## LaNi4Zn (Cmmm)
MACE-MPA-0 (machine-learned potential) results
remark: without LO-TO splitting
highest optical phonon frequency at Γ: 249 cm-1

## AgSn₂ (C2/m, monoclinic)
DFT-PBEsol results
lattice parameter a: 5.636 angstrom
length of lattice vector b: 9.785 angstrom
cell length c: 5.729 angstrom
crystallographic density Dx: 8.327 g/cm^3
avg. NN distance rNN: 2.930 angstrom
cell angle beta (conventional cell): 119.3 deg

## Lu₂AsPO₈ (I4̄m2, tetragonal)
DFT-r2SCAN results
direction-averaged hole mass mh (harmonic mean): 3.904 m₀
GH: 72.02 GPa
modulus of elasticity (Hill average): 187.4 GPa
highest phonon frequency at q = 0 for the cell used in the calculation: 1035 cm-1
ΔH_mix relative to LuPO₄ (I41/amd) and LuAsO₄ (I41/amd): 6.686 meV per atom
isotropic Poisson ratio (VRH): 0.301

## Ca₂O₂Cl₃ (C2/m, monoclinic), -3% [100] uniaxial strain
DFT-PBEsol results
average volume per atom: 21.3 Å^3/atom

## Ta₂IrCo₃ (R3̄m, rhombohedral)
PET-OMat-S (machine-learned potential) results
lowest optical phonon frequency at Γ (imaginary shown as negative): -74.52 cm-1

## ordered Y₃Al₀.₅Ga₀.₅Se₂ (C2/m, monoclinic)
AM05 results
theoretical energy gap: 0.00 eV

## Ta₃Ir (Pm3̄n, cubic)
optB88-vdW results
N(E) within ~0.2 eV of EF: 0.442 states/eV per atom

## LaAu₂In₂ (I4/mmm, tetragonal)
PET-OMat-S (machine-learned potential) results
GH: 13.01 GPa
modulus of elasticity (Hill average): 36.91 GPa
elastic tensor component C11: 78.54 GPa
elastic tensor component C12: 72.24 GPa
elastic tensor component C13: 68.35 GPa
elastic tensor component C33: 114.4 GPa

## Li2CdSnS4 (I-42m), -1.5% biaxial strain in the (001) plane
DFT-PBEsol results
remark: without LO-TO splitting
highest optical phonon frequency at Γ: 382 cm-1

## HgBe₃S₃Se (R3m, rhombohedral), +2% [112̄0] uniaxial strain
DFT-r2SCAN results
theoretical Eg^dir: 1.655 eV

## Mn4Zn3GaGe4 (Amm2)
DFT-HSE06 results
theoretical energy gap: 0.00 eV

## CaAgSi₃ (I4mm, tetragonal)
DFT-PBEsol results
remark: doubtful
unscreened plasma frequency along c: 2.609 eV
c-axis resistivity scaling figure of merit (ρ0λ): 51.79 10⁻¹⁶ Ω m²

## Ti₂NiAl₈ (P4/mmm, tetragonal)
DFT-PBEsol results
remark: without LO-TO splitting
highest optical phonon frequency at Γ: 373 cm-1

## NaBaAs (F-43m)
DFT-PBEsol results
remark: doubtful
static dielectric constant κ: 11.2

## Pb₂CdS₃ (Immm, orthorhombic), (001) biaxial strain, ε = +3%
PET-MAD-S 1.6 (machine-learned potential) results
remark: without LO-TO splitting
highest optical phonon frequency at Γ: 231 cm-1

## YGaAl₃N₅ (Imm2, orthorhombic), (100) biaxial strain, ε = +0.5%
DFT-PBEsol results
theoretical energy gap: 2.02 eV

## Ba2Rh2Al (R-3m)
SevenNet-0 (machine-learned potential) results
ΔEf: -0.63 eV per atom

## CdGe₂ (R3̄m, rhombohedral)
DFT-HSE06 results
average volume per atom: 22.7 Å^3/atom

## ordered VS₀.₅Se₀.₅Te (P3m1, trigonal)
BEEF-vdW results
average volume per atom: 23.8 Å^3/atom

## MgCdZnO₃ (P3m1, trigonal)
DFT-PBEsol results
theoretical energy gap: 0.52 eV

## ordered CdIn₀.₅Al₁.₅O₄ (R3̄m, rhombohedral), constrained to the Zn₂InAl₃O₈ lattice
DFT-HSE06 results
theoretical Eg^dir: 4.344 eV

## HfGeSe4 (I41/a), +2.4% uniaxial strain along [100]
r2SCAN+D3(BJ) results
theoretical energy gap: 0.00 eV

## Pt₂P₃N (P2₁, monoclinic)
DFT-r2SCAN results
remark: doubtful
direction-averaged hole mass mh (harmonic mean): 0.238 m₀

## L11 CuNi (R-3m)
EAM (force field) results
remark: without LO-TO splitting
highest optical phonon frequency at Γ: 304 cm-1